According to DFT (PBEsol), VW2 [P21/m] has a computed band gap of 0.00 eV.
At the HSE03 level, FePtNi3 [Imm2] shows a density of states within about 0.2 eV of the Fermi level of 0.421 states/eV per atom, a spin polarisation near the Fermi level of -49.49 % and a largest spin moment on one atom of 3.418 μB.